DFT results

Crystal; Theory; Remark; Maximum possible log10 k∞ at 200 °C, k∞ in s⁻¹; Maximum possible log10 k∞ at 300 °C, k∞ in s⁻¹; Maximum possible log10 k∞ at 400 °C, k∞ in s⁻¹
gas-phase reaction PH2(OMe) → PH2 + OMe; a collision-limit estimate on CCSD(T)//PBE0-D3(BJ); not checked against measurements; -18.1; -11.7; -7.2
gas-phase reaction YCl2(SMe) → YCl2 + SMe; a collision-limit estimate on ωB97M-V//PBE0-D3(BJ); not checked against measurements; -22.2; -15.1; -10.2
the gas-phase reaction GaMe2(NEt2) → GaMe2 + NEt2; a collision-limit estimate on PBE0-D3(BJ); not checked against measurements; -14.9; -8.9; -4.6
the gas-phase reaction MoCl3(NMe2)2 → MoCl2(NMe2)2 + Cl; a collision-limit estimate on PBE0-D3(BJ); "not checked against measurements; a ground state's spin is unsure"; -15.2; -9.8; -6.0
gas-phase reaction Nb(iPr)F4 → NbF4 + iPr; a collision-limit estimate on ωB97M(2)//PBE0-D3(BJ); not checked against measurements; -4.1; 0.0; 2.9
the gas-phase reaction WO(OMe)4 → WO(OMe)3 + OMe; a collision-limit estimate on CCSD(T)//PBE0-D3(BJ); not checked against measurements; -21.7; -14.5; -9.5
gas-phase reaction Y(iPr)Cl2 → YCl2 + iPr; a collision-limit estimate on ωB97M(2)//PBE0-D3(BJ); not checked against measurements; -8.4; -3.5; -0.1
gas-phase reaction ZnCl(OtBu) → Zn(OtBu) + Cl; a collision-limit estimate on PBE0-D3(BJ); not checked against measurements; -30.8; -22.5; -16.7